Within MACE-MPA-0 (machine-learned potential), tetragonal Ta8Co3C in P422 is found to have a lowest optical phonon at the zone centre (negative if imaginary) of -223.3 cm⁻¹. cubic TiNbVW in F-43m (at 6 GPa) was studied in HSEsol+SOC, where its density of states within about 0.2 eV of the Fermi level equals 1.210 states/eV per atom and its mean Fermi velocity equals 4.829 10⁵ m/s. trigonal MgYAlSn2 in P3m1 was studied in r²SCAN+SOC, where its volume equals 26 Å³/atom. Within GGA-PBEsol, monoclinic Sr2PdPtH8 in C2/m is found to have a highest zone-centre vibration of the computed cell of 2088 cm⁻¹. Within GGA-PBEsol, TiPt5P in P4/mmm is found to have a density of states within about 0.2 eV of the Fermi level of 0.610 states/eV per atom, a shear modulus (Hill average) of 74.53 GPa, a Young's modulus (Hill average) of 203.3 GPa, an elastic constant C11 of 329.2 GPa, an elastic constant C12 of 234.2 GPa and an elastic constant C13 of 189.2 GPa. Within PET-OMat-S (machine-learned potential), rhombohedral Pb2CdSnS4 in R3m is found to have a formation energy of -0.5 eV/atom. Hg4Mg3Se2Te5 in R3m was studied in GGA-PBEsol, where its formation energy equals -0.5 eV/atom. hexagonal LaCd5 in P6/mmm (on the lattice of LaAg5) was studied in GGA-PBEsol, where its density of states within about 0.2 eV of the Fermi level equals 0.397 states/eV per atom, its Drude plasma energy (mean over directions) equals 4.032 eV, its Drude plasma energy (in the basal plane) equals 3.815 eV, its Drude plasma energy (along c) equals 4.433 eV, its resistivity times mean free path, ρλ (mean over directions) equals 18.00 10⁻¹⁶ Ω m² and its resistivity times mean free path, ρλ (in the basal plane) equals 20.72 10⁻¹⁶ Ω m².